First-principles data

Calculations on GaSb/AlSb<sub>0.9375</sub>P<sub>0.0625</sub>, pseudomorphic on GaSb(001) with HSE06 + SOC yield a band offset CBM(AlP<sub>0.0625</sub>Sb<sub>0.9375</sub>) − CBM(GaSb) of 0.401 eV, a band offset VBM(GaSb) − VBM(AlP<sub>0.0625</sub>Sb<sub>0.9375</sub>) of 0.501 eV, a computed bandgap of GaSb of 0.589 eV and a computed bandgap of AlSb0.9375P0.0625 of 1.49 eV.
With HSE06 + SOC, we obtain for In<sub>0.4375</sub>Al<sub>0.5625</sub>As<sub>0.875</sub>Sb<sub>0.125</sub>/Al<sub>0.125</sub>Ga<sub>0.875</sub>As<sub>0.3125</sub>Sb<sub>0.6875</sub>, pseudomorphic on GaSb(001) a band offset CBM(Al<sub>0.125</sub>Ga<sub>0.875</sub>As<sub>0.3125</sub>Sb<sub>0.6875</sub>) − CBM(In<sub>0.4375</sub>Al<sub>0.5625</sub>As<sub>0.875</sub>Sb<sub>0.125</sub>) of 0.0379 eV, a band offset VBM(In<sub>0.4375</sub>Al<sub>0.5625</sub>As<sub>0.875</sub>Sb<sub>0.125</sub>) − VBM(Al<sub>0.125</sub>Ga<sub>0.875</sub>As<sub>0.3125</sub>Sb<sub>0.6875</sub>) of -0.503 eV, a computed bandgap of In<sub>0.4375</sub>Al<sub>0.5625</sub>As<sub>0.875</sub>Sb<sub>0.125</sub> of 0.938 eV and a computed bandgap of Al<sub>0.125</sub>Ga<sub>0.875</sub>As<sub>0.3125</sub>Sb<sub>0.6875</sub> of 0.473 eV.
With HSE06 + SOC, we obtain for Ga<sub>0.625</sub>Al<sub>0.375</sub>As/AlP<sub>0.0625</sub>As<sub>0.9375</sub>, pseudomorphic on GaAs(001) a band offset CBM(AlAs<sub>0.9375</sub>P<sub>0.0625</sub>) − CBM(Al<sub>0.375</sub>Ga<sub>0.625</sub>As) of -0.226 eV, a band offset VBM(Al<sub>0.375</sub>Ga<sub>0.625</sub>As) − VBM(AlAs<sub>0.9375</sub>P<sub>0.0625</sub>) of 0.401 eV, a computed bandgap of Ga0.625Al0.375As of 1.81 eV and a computed bandgap of AlP0.0625As0.9375 of 1.99 eV.
Calculations on Cd<sub>0.3125</sub>Zn<sub>0.6875</sub>Se/Zn<sub>0.125</sub>Mg<sub>0.875</sub>S<sub>0.3125</sub>Se<sub>0.6875</sub>, pseudomorphic on Zn<sub>0.875</sub>Cd<sub>0.125</sub>Se(001) with HSE06 + SOC yield a band offset CBM(Zn<sub>0.125</sub>Mg<sub>0.875</sub>S<sub>0.3125</sub>Se<sub>0.6875</sub>) − CBM(Zn<sub>0.6875</sub>Cd<sub>0.3125</sub>Se) of 0.647 eV, a band offset VBM(Zn<sub>0.6875</sub>Cd<sub>0.3125</sub>Se) − VBM(Zn<sub>0.125</sub>Mg<sub>0.875</sub>S<sub>0.3125</sub>Se<sub>0.6875</sub>) of 0.918 eV, a computed bandgap of Cd0.3125Zn0.6875Se of 1.90 eV and a computed bandgap of Zn<sub>0.125</sub>Mg<sub>0.875</sub>S<sub>0.3125</sub>Se<sub>0.6875</sub> of 3.47 eV.